Calculated properties

crystal & symmetry & system & method & remark & result \\
\hline
Ba2CoAgN2 & Pmmm & - & GGA-PBEsol & - & volume 19.6 Å³/atom \\
GeSnSTe & R3m, No. 160 & - & SevenNet-l3i5 (machine-learned potential) & - & bulk modulus 31 GPa \\
VAg3 & I4/mmm & - & MACE-MPA-0 (machine-learned potential) & not the ground state; without LO-TO splitting & highest zone-center phonon 175 cm-1 \\
C$_3$Si$_2$ & Imma, No. 74 & - & AM05 & - & volume 9.6 Å³/atom \\
NaNbWO$_6$ & P$\bar{4}$2$_1$m, No. 113 & +1% biaxial strain in the (001) plane & PET-MAD-S 1.6 (machine-learned potential) & - & volume 12.5 Å³/atom \\
YNiIn5 & P4/mmm & - & PET-OMat-S (machine-learned potential) & - & lowest optical phonon at the zone centre (negative if imaginary) 64.01 cm⁻¹ \\
YPd$_2$Sb & P6$_3$/mmc, No. 194 & - & r²SCAN & - & lattice constant a 4.529 Å; lattice constant c 9.105 Å; density 8.694 g/cm³; mean distance to the nearest neighbour 2.803 Å \\
Sr$_4$Au$_3$Sb & I4/mmm, No. 139 & -2% biaxial strain in the (001) plane & r2SCAN+SOC & - & density of states within about 0.2 eV of the Fermi level 0.475 states/eV per atom; energy relative to the unstrained cell 5.939 meV/atom; mean in-plane stress, positive in tension -1.650 GPa \\
BaSrMg$_2$Si$_2$ & P4mm, No. 99 & -1.2% uniaxial strain along [100] & BEEF-vdW & - & density of states within about 0.2 eV of the Fermi level 0.083 states/eV per atom; energy relative to the unstrained cell 0.935 meV/atom; uniaxial stress, positive in tension -0.912 GPa \\
MgZnC$_2$N$_4$ & R$\bar{3}$m, No. 166 & - & PET-OMat-S (machine-learned potential) & - & volume 11.1 Å³/atom \\
Ca$_2$HfTiO$_6$ & P4/mcc, No. 124 & - & evGW0@r2SCAN & - & calculated band gap 5.16 eV \\
Ag4TeS5 & I4/m & at 2.5 GPa & r²SCAN & - & lattice constant a 8.458 Å; lattice constant c 5.258 Å; density 6.353 g/cm³; mean distance to the nearest neighbour 2.602 Å; shortest distance from Ag to its first shell of neighbours 2.598 Å; longest distance from Ag to its first shell of neighbours 2.770 Å \\